When a nanosheet of molybdenum(IV) telluride is calculated with revPBE, the electron work function is 4.36 eV.